Calculated properties

DFT-r2SCAN gives Zn diffusion along the coincident-site Cu(111)/TaN(0001) heterointerface (N-terminated, WC-type TaN) (matched at 4:3 surface cells, rotated by 30°, TaN strained by -0.6% and -0.6%) (remark: this method missed its lab check; an idealized interface) a migration barrier of the pair of substitutional Zn and a vacancy on Cu sites (along [-101]) of 0.55 eV and a migration barrier of the pair of substitutional Zn and a vacancy on Cu sites (along [1-21]) of 0.55 eV.